Computed values

| Crystal | Space group | Functional | Electronic DOS at the Fermi energy [per eV per atom] |
|---|---|---|---|
| Sr3In2Ge2 | Immm | DFT-r2SCAN | 0.26 |
| ZnAgPd<sub>2</sub>Sc<sub>4</sub> | R-3m | DFT-r2SCAN | 0.63 |
| Ni5Rh4Ir | C2/m | DFT-r2SCAN | 1.05 |
| Bi<sub>2</sub>Ba<sub>2</sub>O<sub>5</sub> | P4/mmm | DFT-r2SCAN | 0.050 |
| Al<sub>8</sub>IrZr<sub>2</sub> | P4/mmm | DFT-r2SCAN | 0.33 |
| MgScY | Cmcm | DFT-r2SCAN | 0.81 |
| NiSiAsP<sub>2</sub> | Cm | DFT-r2SCAN | 0.30 |
| V<sub>5</sub>TaC<sub>3</sub> | C2/m | DFT-r2SCAN | 0.65 |
| RhRuMgSi | F-43m | DFT-r2SCAN | 0.26 |
| C1b CoMnSb | - | DFT-r2SCAN | 0.68 |
| Cu<sub>5</sub>Pd<sub>7</sub>Y | Imm2 | DFT-r2SCAN | 0.27 |
| MnTa<sub>2</sub> | Cmcm | DFT-r2SCAN | 0.42 |
| Pd<sub>15</sub>ScLa<sub>4</sub> | P4/mmm | DFT-r2SCAN | 0.25 |
| Pd<sub>13</sub>S<sub>2</sub> | P-1 | DFT-r2SCAN | 0.57 |
| Ni2Cu2Ga | C2/m | DFT-r2SCAN | 0.53 |
| Zr<sub>2</sub>CrNa<sub>3</sub>S<sub>6</sub> | C2/m | DFT-r2SCAN | 0.27 |
| Ti2C | P-3m1 | DFT-r2SCAN | 0.58 |
| Ni5In3Ge2 | Cmcm | DFT-r2SCAN | 0.40 |
| In<sub>2</sub>NiMg<sub>2</sub> | Ibam | DFT-r2SCAN | 0.49 |
| KW<sub>6</sub>O<sub>22</sub>P<sub>2</sub> | Pm | r2SCAN+U | 0.044 |
| Y<sub>15</sub>CaO<sub>24</sub> | C2 | DFT-r2SCAN | 0.35 |
| Pd<sub>6</sub>HfY | P4/mmm | DFT-r2SCAN | 0.20 |
| NiFe<sub>2</sub> | P-3m1 | DFT-r2SCAN | 0.96 |
| Sr2ZrTaO6 | C2/m | DFT-r2SCAN | 0.22 |